compound, space group, functional, computed smallest valence-to-conduction band separation at the same k-point [eV]
Ag3BiTe3, "R-3, no. 148", HSE, 1.39